Formula & Case & Theory & Remark & Result \\
\hline
amorphous InGaZnO4 (cooled at 3 K/ps) & O atom (neighbours Ga at 1.88 Å (which has 4 O), Zn at 2.00 Å (3 O), Zn at 2.10 Å (4 O), In at 2.18 Å (5 O); 2.97 Å from the defect) at an O vacancy (charge +2; the missing O was bonded to 1 In, 1 Ga and 2 Zn; nearest metals Zn at 2.2 Å, In at 2.5 Å, Ga at 2.7 Å, Zn at 3.0 Å and In at 3.5 Å), 1 eV broadening, energy scale calibrated to ZnO's measured peak & r2SCAN with a full core hole & not checked against measurements; a learned potential made the glass; includes a lasting rearrangement of the glass & peak cross-section of the O K-edge absorption (1st of 5 peaks) 0.90 Mb; peak cross-section of the O K-edge absorption (2nd of 5 peaks) 1.06 Mb; peak cross-section of the O K-edge absorption (3rd of 5 peaks) 1.07 Mb; peak cross-section of the O K-edge absorption (4th of 5 peaks) 0.46 Mb; peak cross-section of the O K-edge absorption (5th of 5 peaks) 0.30 Mb \\
amorphous mixed oxide of indium, gallium and zinc in the atomic proportions 2:1:1 & O atom (neighbours Ga at 1.92 Å (which has 4 O), In at 2.11 Å (5 O), In at 2.25 Å (6 O), In at 2.45 Å (5 O)), defect-free, quenched sample 3, 1 eV broadening, energy scale calibrated to ZnO's measured peak & LAK with a full core hole on r2SCAN geometries & not checked against measurements; a learned potential made the glass & peak cross-section of the O K-edge absorption (1st of 4 peaks) 1.20 Mb; peak cross-section of the O K-edge absorption (2nd of 4 peaks) 0.77 Mb; peak cross-section of the O K-edge absorption (3rd of 4 peaks) 0.62 Mb; peak cross-section of the O K-edge absorption (4th of 4 peaks) 0.46 Mb \\
amorphous indium zinc oxide with an atomic In:Zn ratio of 1:1 & O atom (neighbours Zn at 1.97 Å (which has 3 O), In at 2.12 Å (5 O), In at 2.23 Å (5 O), In at 2.27 Å (6 O); 2.7 Å from the defect) at an O vacancy (charge +2; the missing O was bonded to 2 In and 2 Zn; nearest metals Zn at 2.3 Å, In at 2.5 Å, In at 2.7 Å, Zn at 3.1 Å and Zn at 3.2 Å), 1 eV broadening, energy scale calibrated to ZnO's measured peak & LAK with a full core hole on r2SCAN geometries & not checked against measurements; a learned potential made the glass & peak cross-section of the O K-edge absorption (1st of 2 peaks) 1.01 Mb; peak cross-section of the O K-edge absorption (2nd of 2 peaks) 0.67 Mb \\
amorphous mixed oxide of indium, gallium and zinc in the atomic proportions 5:1:3 & mean spectrum of 8 random O atoms, defect-free, quenched sample 3, 1 eV broadening, energy scale calibrated to ZnO's measured peak & r2SCAN with a full core hole & not checked against measurements; a learned potential made the glass & peak cross-section of the O K-edge absorption (the only peak) 0.93 Mb \\
amorphous indium zinc oxide with an atomic In:Zn ratio of 1:3 & O atom (neighbours Zn at 1.95 Å (which has 5 O), Zn at 1.96 Å (4 O), Zn at 1.97 Å (5 O), Zn at 1.97 Å (4 O)), defect-free, quenched sample 2, 1 eV broadening, energy scale calibrated to ZnO's measured peak & r2SCAN with half a core hole & not checked against measurements; a learned potential made the glass & peak cross-section of the O K-edge absorption (1st of 2 peaks) 1.15 Mb; peak cross-section of the O K-edge absorption (2nd of 2 peaks) 0.56 Mb \\
amorphous mixed oxide of indium, gallium and zinc in the atomic proportions 1:1:2 & O atom (neighbours Ga at 1.80 Å (which has 4 O), Zn at 1.87 Å (4 O), In at 2.14 Å (6 O)), defect-free, quenched sample 4, 1 eV broadening, energy scale calibrated to ZnO's measured peak & r2SCAN with a full core hole & not checked against measurements; a learned potential made the glass & peak cross-section of the O K-edge absorption (1st of 4 peaks) 1.04 Mb; peak cross-section of the O K-edge absorption (2nd of 4 peaks) 0.75 Mb; peak cross-section of the O K-edge absorption (3rd of 4 peaks) 0.76 Mb; peak cross-section of the O K-edge absorption (4th of 4 peaks) 0.34 Mb \\
amorphous mixed oxide of indium, gallium and zinc in the atomic proportions 1:3:6 & O atom (neighbours Ga at 1.78 Å (which has 4 O), Ga at 1.80 Å (4 O), Zn at 2.16 Å (5 O)), defect-free, quenched sample 2, 1 eV broadening, energy scale calibrated to ZnO's measured peak & r2SCAN with half a core hole & not checked against measurements; a learned potential made the glass & peak cross-section of the O K-edge absorption (1st of 5 peaks) 0.77 Mb; peak cross-section of the O K-edge absorption (2nd of 5 peaks) 1.05 Mb; peak cross-section of the O K-edge absorption (3rd of 5 peaks) 1.07 Mb; peak cross-section of the O K-edge absorption (4th of 5 peaks) 0.51 Mb; peak cross-section of the O K-edge absorption (5th of 5 peaks) 0.56 Mb \\
amorphous mixed oxide of indium, gallium and zinc in the atomic proportions 2:1:2 & O atom (neighbours Ga at 1.83 Å (which has 4 O), Ga at 1.95 Å (5 O), In at 2.21 Å (6 O); 3.92 Å from the defect) at an O vacancy (charge 0; the missing O was bonded to 2 In, 1 Ga and 1 Zn; nearest metals Zn at 1.5 Å, In at 1.9 Å, Ga at 2.5 Å, In at 2.6 Å and Zn at 3.1 Å), 1 eV broadening, energy scale calibrated to ZnO's measured peak & r2SCAN with a full core hole & not checked against measurements; a learned potential made the glass & peak cross-section of the O K-edge absorption (1st of 2 peaks) 1.25 Mb; peak cross-section of the O K-edge absorption (2nd of 2 peaks) 0.76 Mb \\
amorphous In-Ga-Zn oxide (In:Ga:Zn = 10:1:1) & O atom (neighbours In at 2.08 Å (which has 6 O), In at 2.18 Å (6 O), In at 2.26 Å (6 O), In at 2.63 Å (5 O); 2.6 Å from the defect) at an O vacancy (charge 0; the missing O was bonded to 2 In and 1 Zn; nearest metals In at 1.7 Å, In at 1.9 Å, Zn at 2.1 Å, In at 3.4 Å and In at 3.5 Å), 1 eV broadening, energy scale calibrated to ZnO's measured peak & r2SCAN with half a core hole & not checked against measurements; a learned potential made the glass; it may ionize in a larger cell & peak cross-section of the O K-edge absorption (1st of 3 peaks) 1.23 Mb; peak cross-section of the O K-edge absorption (2nd of 3 peaks) 0.87 Mb; peak cross-section of the O K-edge absorption (3rd of 3 peaks) 0.48 Mb \\
amorphous In-Ga-Zn oxide (In:Ga:Zn = 1:3:2) & O atom (neighbours Ga at 1.86 Å (which has 4 O), Ga at 1.87 Å (4 O), Zn at 2.16 Å (4 O), Zn at 2.33 Å (4 O)), defect-free, quenched sample 2, rearranged to a lower form, 1 eV broadening, energy scale calibrated to ZnO's measured peak & LAK with a full core hole on r2SCAN geometries & not checked against measurements; a learned potential made the glass & peak cross-section of the O K-edge absorption (1st of 3 peaks) 1.23 Mb; peak cross-section of the O K-edge absorption (2nd of 3 peaks) 1.10 Mb; peak cross-section of the O K-edge absorption (3rd of 3 peaks) 0.38 Mb \\
amorphous In-Ga-Zn oxide (In:Ga:Zn = 4:1:1) & O atom (neighbours Ga at 1.97 Å (which has 5 O), Zn at 2.12 Å (5 O), In at 2.19 Å (5 O), In at 2.23 Å (6 O)), defect-free, quenched sample 4, 1 eV broadening, energy scale calibrated to ZnO's measured peak & r2SCAN with a full core hole & not checked against measurements; a learned potential made the glass & peak cross-section of the O K-edge absorption (1st of 5 peaks) 0.71 Mb; peak cross-section of the O K-edge absorption (2nd of 5 peaks) 0.81 Mb; peak cross-section of the O K-edge absorption (3rd of 5 peaks) 0.89 Mb; peak cross-section of the O K-edge absorption (4th of 5 peaks) 0.88 Mb; peak cross-section of the O K-edge absorption (5th of 5 peaks) 0.39 Mb \\
amorphous mixed oxide of indium, gallium and zinc in the atomic proportions 3:1:2 & O atom (neighbours Zn at 1.88 Å (which has 4 O), Zn at 1.91 Å (4 O), In at 2.14 Å (6 O)), defect-free, quenched sample 2, 1 eV broadening, energy scale calibrated to ZnO's measured peak & LAK with a full core hole on r2SCAN geometries & not checked against measurements; a learned potential made the glass & peak cross-section of the O K-edge absorption (1st of 3 peaks) 1.08 Mb; peak cross-section of the O K-edge absorption (2nd of 3 peaks) 0.56 Mb; peak cross-section of the O K-edge absorption (3rd of 3 peaks) 0.43 Mb \\